Relaxed structures from a DFT study of Si on P's site at the Ga core of the 30° Shockley partial in GaP (F-43m)

They can include metastable forms and reference structures, such as a clean host or a free molecule. Learned potentials proposed many of the starting structures, and made any amorphous part.

The defect in the dipole's cell (Ga288P287Si, charge -1), relaxed in r2SCAN:
576
Lattice="20.6184 -18.908 0.9328 19.5518 18.908 -0.8187 0 0 15.4207" pbc="T T T"
P 12.015 9.045 -0.343
Ga 27.618 9.841 -0.277
P 16.532 5.896 -0.174
P 23.208 5.887 -0.15
Ga 25.428 6.667 -0.196
P 18.74 9.033 -0.155
P 25.408 9.029 -0.203
Ga 14.261 9.823 -0.223
P 14.287 12.188 -0.198
P 21.068 2.741 -0.066
Ga 16.598 3.539 -0.11
Ga 23.288 3.53 -0.088
Ga 18.765 6.673 -0.142
Ga 20.969 9.813 -0.149
P 20.969 12.174 -0.116
Ga 16.53 12.97 -0.125
Ga 23.192 12.957 -0.143
P 23.212 15.319 -0.072
Ga 21.178 0.384 0.045
P 16.593 15.331 -0.042
Ga 18.834 16.134 -0.017
P 12.471 -0.442 0.141
Ga 14.626 0.396 0.053
Ga 25.828 -2.743 0.23
Ga 12.492 -2.81 0.278
P 28.169 -6.67 0.388
P 30.429 -3.45 0.389
Ga 10.314 -6.062 0.454
Ga 30.41 -5.833 0.48
P 10.345 -3.744 0.456
P 8.063 -6.725 0.564
Ga 5.863 -2.789 0.689
Ga 32.701 -2.705 0.825
P 5.907 -0.409 0.824
Ga 3.759 0.426 0.929
P 39.646 -0.406 1.059
Ga 37.44 0.397 1.117
P 32.877 -0.367 1.224
P 4.059 2.775 1.156
Ga 6.328 3.545 1.22
P 6.385 5.907 1.319
Ga 33.153 3.608 1.442
P 33.221 5.956 1.476
Ga 8.639 6.664 1.5
P 9.214 -0.602 1.616
P 10.985 2.697 1.625
P 30.955 2.86 1.612
Ga 28.764 6.726 1.618
P 28.73 9.083 1.613
Ga 10.895 9.861 1.559
Ga 13.213 3.531 1.733
P 13.161 5.892 1.659
P 26.547 5.908 1.707
Ga 15.401 6.677 1.74
P 15.386 9.039 1.718
Ga 24.306 9.806 1.738
P 17.723 2.747 1.841
P 24.408 2.748 1.841
Ga 26.623 3.547 1.788
P 19.882 5.888 1.793
Ga 22.11 6.667 1.786
P 22.081 9.028 1.774
Ga 17.624 9.82 1.77
P 17.638 12.182 1.804
P 24.296 12.167 1.766
Ga 19.869 12.968 1.822
P 28.885 -0.396 1.886
Ga 24.534 0.39 1.938
Ga 19.949 3.53 1.851
P 19.919 15.33 1.903
Ga 22.145 16.13 1.885
P 15.649 -0.4 2.033
P 22.321 -0.404 1.973
Ga 11.305 0.373 1.995
Ga 17.861 0.392 1.991
P 18.011 -16.142 2.12
Ga 20.231 -15.344 2.089
P 20.232 -3.544 2.107
Ga 15.776 -2.759 2.134
Ga 22.456 -2.76 2.11
P 20.299 -12.983 2.164
Ga 15.869 -12.189 2.212
Ga 22.527 -12.197 2.175
P 15.869 -9.828 2.246
P 22.549 -9.835 2.202
Ga 24.784 -9.052 2.246
Ga 18.084 -9.046 2.203
P 18.066 -6.686 2.187
P 24.777 -6.69 2.22
Ga 20.288 -5.903 2.172
P 13.572 -3.562 2.222
P 26.972 -3.538 2.199
Ga 29.205 -2.709 2.238
Ga 30.947 0.614 2.241
Ga 13.608 -5.924 2.265
Ga 27.013 -5.897 2.289
Ga 9.19 -2.891 2.309
P 29.28 -9.864 2.392
Ga 11.412 -9.088 2.383
P 11.403 -6.73 2.399
P 31.534 -6.668 2.443
Ga 6.959 -5.962 2.513
P 6.974 -3.607 2.562
Ga 7.215 0.392 2.631
Ga 33.788 -5.914 2.653
P 33.842 -3.555 2.735
Ga 36.105 -2.776 2.826
P 2.734 -0.407 2.862
Ga 0.535 0.404 2.918
P 36.341 -0.418 3.027
Ga 34.146 0.365 3.123
P 7.499 2.712 3.134
P 34.245 2.753 3.326
Ga 32.085 6.71 3.421
Ga 9.779 3.446 3.478
P 9.774 5.836 3.459
Si 29.854 6.021 3.54
P 12.015 9.043 3.513
Ga 29.879 3.706 3.55
Ga 12.013 6.665 3.562
Ga 14.259 9.827 3.634
Ga 27.644 9.823 3.577
P 14.349 2.742 3.703
P 27.727 2.732 3.701
Ga 16.588 3.529 3.749
P 16.527 5.888 3.683
P 23.231 5.892 3.71
Ga 18.761 6.67 3.714
Ga 25.46 6.672 3.656
P 18.742 9.032 3.699
P 25.421 9.036 3.654
Ga 20.973 9.815 3.705
P 14.28 12.193 3.662
P 20.981 12.179 3.737
Ga 16.522 12.971 3.734
Ga 23.208 12.967 3.71
Ga 27.789 0.368 3.827
P 21.076 2.745 3.787
Ga 23.294 3.532 3.763
P 16.576 15.332 3.823
P 23.258 15.334 3.78
Ga 18.814 16.131 3.843
P 19.004 -0.4 3.911
P 25.595 -0.418 3.904
Ga 14.473 0.391 3.932
Ga 21.211 0.389 3.892
P 21.333 -16.137 4.011
Ga 23.57 -15.339 4.023
Ga 19.115 -2.756 4.026
P 12.23 -0.418 4.04
Ga 16.897 -15.348 4.065
P 16.964 -12.984 4.132
P 23.642 -12.979 4.106
Ga 19.181 -12.198 4.1
P 19.198 -9.834 4.128
Ga 21.423 -9.051 4.127
P 21.408 -6.691 4.109
Ga 16.954 -5.901 4.117
Ga 23.638 -5.911 4.133
P 23.582 -3.555 4.06
P 16.903 -3.544 4.057
Ga 12.439 -2.774 4.138
Ga 25.811 -2.761 4.092
Ga 25.883 -12.198 4.17
P 25.916 -9.831 4.187
Ga 14.756 -9.043 4.185
P 14.744 -6.687 4.175
P 28.172 -6.667 4.243
P 30.442 -3.446 4.239
P 12.565 -9.843 4.268
Ga 28.159 -9.044 4.293
Ga 10.26 -5.908 4.315
Ga 30.414 -5.831 4.333
P 10.221 -3.512 4.327
P 8.06 -6.722 4.427
Ga 5.936 -2.789 4.537
P 6.188 -0.42 4.633
Ga 32.736 -2.737 4.668
Ga 31.016 0.609 4.725
Ga 3.941 0.398 4.75
P 39.581 -0.408 4.932
Ga 37.38 0.4 5.001
P 4.09 2.761 5.001
P 33.072 -0.424 5.071
Ga 6.347 3.533 5.059
P 6.395 5.9 5.163
Ga 33.172 3.616 5.275
P 33.228 5.962 5.331
Ga 8.644 6.665 5.348
P 30.988 2.842 5.424
Ga 10.895 9.864 5.413
P 10.942 2.673 5.505
P 13.149 5.876 5.519
Ga 28.76 6.735 5.479
P 28.73 9.09 5.513
Ga 13.193 3.507 5.598
Ga 26.614 3.551 5.606
P 19.884 5.888 5.647
P 26.548 5.912 5.595
Ga 15.393 6.668 5.594
Ga 22.111 6.666 5.636
P 15.383 9.032 5.571
P 22.08 9.026 5.629
Ga 17.622 9.815 5.623
Ga 24.306 9.801 5.591
P 24.29 12.161 5.627
P 29.062 -0.348 5.726
P 17.728 2.747 5.693
P 24.401 2.747 5.698
Ga 19.953 3.53 5.703
P 17.64 12.177 5.655
Ga 19.872 12.967 5.672
P 19.926 15.33 5.746
Ga 22.152 16.135 5.723
P 15.671 -0.405 5.83
P 22.299 -0.406 5.845
Ga 17.876 0.391 5.812
Ga 24.503 0.39 5.817
Ga 20.221 -15.342 5.948
P 17.997 -16.14 5.979
P 20.294 -12.98 6.021
Ga 22.522 -12.19 6.032
P 18.065 -6.685 6.048
Ga 20.287 -5.904 6.031
P 13.574 -3.567 6.045
P 20.229 -3.545 5.969
Ga 15.778 -2.764 5.973
Ga 22.451 -2.762 5.969
Ga 11.175 0.364 6.045
Ga 15.875 -12.185 6.085
P 15.871 -9.825 6.104
P 22.55 -9.828 6.058
Ga 18.086 -9.045 6.062
Ga 24.786 -9.045 6.103
P 24.784 -6.682 6.075
Ga 13.613 -5.928 6.102
Ga 27.023 -5.885 6.143
P 26.993 -3.522 6.05
Ga 29.232 -2.678 6.087
P 29.281 -9.864 6.245
Ga 11.412 -9.09 6.185
P 11.406 -6.734 6.191
P 31.531 -6.666 6.3
Ga 6.953 -5.973 6.378
Ga 9.158 -2.889 6.376
Ga 33.783 -5.909 6.519
P 6.949 -3.623 6.456
P 33.829 -3.548 6.616
Ga 36.088 -2.764 6.694
P 2.766 -0.4 6.65
Ga 0.562 0.404 6.724
Ga 7.084 0.411 6.684
P 36.272 -0.402 6.925
Ga 34.059 0.423 7.045
P 7.462 2.74 7.012
P 9.156 -0.595 7.063
P 34.236 2.786 7.188
Ga 9.756 3.466 7.347
P 9.766 5.849 7.317
Ga 32.082 6.716 7.267
Ga 29.9 3.597 7.371
P 29.863 5.955 7.396
Ga 12.009 6.668 7.417
P 12.015 9.046 7.367
Ga 27.62 9.842 7.436
P 27.712 2.775 7.541
P 16.532 5.896 7.536
Ga 25.431 6.666 7.514
P 25.41 9.029 7.513
Ga 14.261 9.824 7.488
P 14.288 12.188 7.514
Ga 27.882 0.425 7.617
P 14.372 2.742 7.556
P 21.069 2.741 7.646
Ga 16.598 3.539 7.601
Ga 23.288 3.529 7.619
P 23.211 5.888 7.573
Ga 18.765 6.673 7.568
P 18.74 9.032 7.555
Ga 20.97 9.813 7.56
P 20.97 12.174 7.594
Ga 16.53 12.97 7.585
Ga 23.192 12.957 7.565
P 23.212 15.319 7.638
P 25.666 -0.392 7.73
P 16.594 15.331 7.668
Ga 18.835 16.133 7.692
P 18.963 -0.401 7.774
Ga 14.626 0.396 7.763
Ga 21.179 0.384 7.756
P 21.342 -16.138 7.856
Ga 16.901 -15.345 7.928
Ga 23.579 -15.342 7.866
P 16.882 -3.545 7.914
P 23.596 -3.542 7.913
Ga 19.099 -2.758 7.883
Ga 25.828 -2.743 7.939
P 12.471 -0.442 7.852
P 16.976 -12.982 7.997
P 23.646 -12.981 7.952
Ga 19.19 -12.195 7.962
Ga 25.889 -12.207 8.018
P 19.204 -9.832 7.985
P 25.917 -9.838 8.04
Ga 14.742 -9.056 8.037
Ga 21.429 -9.047 7.984
P 14.721 -6.694 8.032
P 21.416 -6.686 7.964
Ga 16.938 -5.907 7.973
Ga 23.647 -5.901 7.987
Ga 12.492 -2.81 7.989
P 12.523 -9.83 8.119
Ga 28.159 -9.047 8.147
P 28.169 -6.67 8.099
P 30.426 -3.449 8.099
Ga 10.314 -6.062 8.16
Ga 30.409 -5.833 8.191
P 10.345 -3.744 8.168
P 8.064 -6.724 8.289
Ga 5.864 -2.788 8.398
Ga 32.695 -2.699 8.536
P 5.908 -0.409 8.533
Ga 3.76 0.426 8.639
P 39.646 -0.407 8.77
Ga 37.442 0.396 8.827
P 32.87 -0.355 8.936
P 4.06 2.775 8.866
Ga 6.329 3.545 8.93
P 6.387 5.907 9.029
Ga 33.164 3.603 9.148
P 33.2 5.953 9.183
Ga 8.64 6.665 9.21
P 9.214 -0.601 9.327
P 10.985 2.698 9.336
P 30.952 2.887 9.317
Ga 28.765 6.723 9.322
P 28.738 9.075 9.341
Ga 10.895 9.862 9.269
Ga 13.213 3.531 9.443
P 13.16 5.892 9.369
P 26.558 5.904 9.434
Ga 15.399 6.677 9.449
P 15.386 9.038 9.428
Ga 24.301 9.809 9.446
Ga 26.621 3.542 9.484
P 19.877 5.887 9.506
Ga 22.102 6.669 9.497
P 22.077 9.029 9.485
Ga 17.623 9.82 9.48
P 17.637 12.182 9.514
P 24.293 12.17 9.478
Ga 19.869 12.968 9.531
P 28.888 -0.389 9.593
Ga 24.537 0.391 9.647
P 17.722 2.745 9.552
P 24.407 2.748 9.551
Ga 19.948 3.529 9.561
P 19.919 15.331 9.612
Ga 22.145 16.131 9.594
P 15.648 -0.401 9.744
P 22.323 -0.403 9.684
Ga 11.305 0.374 9.705
Ga 17.86 0.39 9.702
P 18.014 -16.144 9.831
Ga 20.234 -15.344 9.8
P 20.232 -3.544 9.818
Ga 15.775 -2.761 9.844
Ga 22.457 -2.759 9.82
P 20.304 -12.983 9.878
Ga 15.862 -12.187 9.93
Ga 22.531 -12.196 9.887
P 22.552 -9.833 9.914
Ga 18.084 -9.047 9.913
P 18.065 -6.687 9.898
P 24.779 -6.688 9.93
Ga 20.288 -5.903 9.882
P 13.57 -3.564 9.933
P 26.974 -3.534 9.909
Ga 29.207 -2.704 9.949
P 15.866 -9.828 9.954
Ga 24.786 -9.05 9.957
Ga 13.609 -5.927 9.973
Ga 27.015 -5.894 10
Ga 9.189 -2.89 10.019
Ga 30.942 0.632 9.951
P 29.28 -9.863 10.103
Ga 11.416 -9.083 10.078
P 11.402 -6.729 10.109
P 31.534 -6.666 10.154
Ga 6.954 -5.953 10.226
P 6.972 -3.601 10.275
Ga 7.215 0.394 10.34
Ga 33.787 -5.91 10.363
P 33.84 -3.549 10.445
Ga 36.105 -2.776 10.536
P 2.735 -0.407 10.571
Ga 0.537 0.404 10.628
P 36.34 -0.418 10.737
Ga 34.145 0.365 10.833
P 7.5 2.713 10.845
P 34.249 2.754 11.035
Ga 32.098 6.715 11.134
Ga 9.779 3.447 11.188
P 9.774 5.837 11.17
P 29.858 6.021 11.249
P 12.016 9.044 11.223
Ga 29.892 3.699 11.259
Ga 12.013 6.665 11.272
Ga 14.259 9.827 11.344
Ga 27.634 9.832 11.287
P 14.348 2.741 11.413
P 27.729 2.761 11.409
P 16.522 5.887 11.393
P 23.226 5.891 11.42
Ga 18.755 6.671 11.424
Ga 25.448 6.678 11.367
P 18.738 9.032 11.409
P 25.415 9.039 11.364
Ga 20.969 9.817 11.415
P 14.28 12.194 11.37
P 20.979 12.181 11.448
Ga 16.522 12.971 11.444
Ga 23.204 12.97 11.42
Ga 27.806 0.38 11.538
P 21.075 2.744 11.497
Ga 16.586 3.528 11.46
Ga 23.292 3.531 11.473
P 16.577 15.332 11.532
P 23.256 15.337 11.491
P 19.002 -0.402 11.621
P 25.607 -0.402 11.615
Ga 14.472 0.39 11.642
Ga 21.21 0.388 11.602
Ga 18.815 16.131 11.553
P 21.336 -16.138 11.721
Ga 23.572 -15.338 11.733
Ga 19.113 -2.76 11.737
P 12.229 -0.419 11.75
Ga 16.903 -15.349 11.774
P 16.964 -12.984 11.842
P 23.646 -12.978 11.816
Ga 19.184 -12.196 11.81
P 19.199 -9.833 11.838
Ga 21.425 -9.048 11.837
P 21.41 -6.688 11.819
Ga 16.95 -5.91 11.827
Ga 23.642 -5.906 11.843
P 16.899 -3.55 11.767
P 23.588 -3.547 11.771
Ga 12.438 -2.775 11.848
Ga 25.819 -2.751 11.803
Ga 25.886 -12.197 11.88
P 25.917 -9.83 11.898
Ga 14.755 -9.057 11.895
P 14.736 -6.7 11.886
P 30.442 -3.443 11.949
P 12.543 -9.847 11.977
Ga 28.161 -9.042 12.003
P 28.173 -6.665 11.953
Ga 10.259 -5.907 12.026
Ga 30.415 -5.829 12.044
P 10.22 -3.512 12.037
P 8.058 -6.718 12.137
Ga 5.933 -2.783 12.247
P 6.187 -0.416 12.343
Ga 32.733 -2.73 12.379
Ga 31.012 0.628 12.432
Ga 3.94 0.4 12.461
P 39.582 -0.408 12.641
Ga 37.381 0.399 12.71
P 4.091 2.762 12.712
P 33.063 -0.412 12.782
Ga 6.347 3.534 12.77
P 6.396 5.901 12.874
Ga 33.185 3.608 12.988
P 33.208 5.956 13.045
P 30.989 2.87 13.138
Ga 8.644 6.665 13.059
Ga 10.895 9.864 13.124
P 10.942 2.673 13.216
P 13.148 5.875 13.229
Ga 28.759 6.732 13.197
P 28.737 9.081 13.205
Ga 13.192 3.507 13.308
Ga 26.612 3.546 13.329
P 26.552 5.908 13.29
Ga 15.391 6.668 13.305
Ga 22.102 6.667 13.344
P 15.382 9.032 13.281
P 22.075 9.027 13.337
Ga 17.621 9.815 13.334
Ga 24.299 9.805 13.303
P 24.287 12.164 13.335
P 29.068 -0.339 13.441
P 17.727 2.746 13.403
P 24.4 2.749 13.408
Ga 19.951 3.529 13.414
P 19.878 5.887 13.355
P 17.639 12.177 13.366
Ga 19.871 12.968 13.383
Ga 22.151 16.136 13.435
P 15.669 -0.407 13.54
Ga 17.874 0.39 13.523
Ga 24.506 0.391 13.53
P 19.925 15.33 13.458
P 22.301 -0.405 13.555
P 18 -16.142 13.689
Ga 20.224 -15.342 13.657
P 20.298 -12.981 13.728
Ga 22.525 -12.189 13.741
Ga 20.286 -5.904 13.741
P 20.229 -3.545 13.679
Ga 15.777 -2.766 13.683
Ga 22.452 -2.761 13.679
Ga 15.868 -12.184 13.786
P 15.867 -9.826 13.816
P 22.552 -9.827 13.768
Ga 18.085 -9.046 13.772
Ga 24.788 -9.043 13.813
P 18.064 -6.687 13.759
P 24.786 -6.679 13.785
Ga 13.613 -5.93 13.815
P 13.574 -3.569 13.755
P 26.997 -3.516 13.762
Ga 29.237 -2.673 13.799
Ga 11.174 0.364 13.755
Ga 11.416 -9.086 13.909
P 11.404 -6.734 13.902
Ga 27.025 -5.881 13.854
P 29.282 -9.863 13.955
P 31.532 -6.665 14.01
Ga 6.948 -5.965 14.085
Ga 9.157 -2.888 14.087
Ga 33.784 -5.909 14.227
P 6.947 -3.617 14.164
P 33.83 -3.548 14.322
Ga 36.09 -2.765 14.403
P 2.766 -0.4 14.361
Ga 0.561 0.404 14.434
Ga 7.083 0.412 14.396
P 36.272 -0.402 14.633
P 7.462 2.741 14.723
P 9.155 -0.594 14.773
Ga 34.06 0.422 14.758
P 34.237 2.784 14.904
P 9.766 5.849 15.028
Ga 32.083 6.715 14.999
Ga 9.756 3.466 15.058
Ga 29.901 3.597 15.105
P 29.864 5.955 15.083
Ga 12.009 6.668 15.128
Ga 27.883 0.427 15.334
P 14.372 2.742 15.266
P 27.712 2.777 15.259
P 25.667 -0.391 15.442
P 18.963 -0.401 15.484
P 21.341 -16.138 15.567
Ga 16.901 -15.346 15.636
Ga 23.579 -15.341 15.576
P 16.882 -3.545 15.625
P 23.597 -3.542 15.623
Ga 19.099 -2.758 15.593
P 16.974 -12.983 15.694
P 23.646 -12.981 15.663
Ga 19.189 -12.195 15.664
Ga 25.889 -12.207 15.728
P 19.203 -9.832 15.694
Ga 21.428 -9.047 15.693
P 14.721 -6.694 15.745
P 21.416 -6.686 15.674
Ga 16.938 -5.906 15.685
Ga 23.647 -5.901 15.697
P 12.523 -9.83 15.837
P 25.917 -9.838 15.75
Ga 14.741 -9.056 15.755
Ga 28.159 -9.047 15.857
